Calculated properties

| Crystal | Space group | Theory | Remark | net magnetization [μB per atom] |
|---|---|---|---|---|
| CoAlO3 | R3c | r2SCAN0 | - | 0.00 |
| NaMgZnAlTe4 | Pc | r2SCAN | - | 0.00 |
| MgHfZr2N4 | P63/mmc | r2SCAN | - | 0.00 |
| BaAl2O4 | R-3m | r2SCAN | - | 0.00 |
| Li2CaZr2N4 | R-3m | r2SCAN | - | 0.00 |
| Ba3HfO5 | I4/mcm | r2SCAN | - | 0.00 |
| LaZnAsO | R-3m | r2SCAN+rVV10 | - | 0.00 |
| KSc2Hf3B8O2 | R-3m | r2SCAN | - | 0.00 |
| Nb5N6 | P63/mcm | r2SCAN | - | 0.00 |
| CaIn2O4 | P4122 | r2SCAN | - | 0.00 |
| Mn11ScGe11O33(BO3) | P1 | HSE06 | the magnetic order is undecided | 0.08 |
| Li2TiTaAl4 | P4/mmm | PBEsol | - | 0.00 |
| BaMoF6 | P-1 | r2SCAN | the magnetic order is undecided | 0.25 |
| cubic La2O3 | Ia-3 | HSE06 | - | 0.00 |
| ordered In0.5Ga0.5Te | P21/c | r2SCAN+rVV10 | - | 0.00 |
| AlVO4 | Cmcm | HSE06 | - | 0.00 |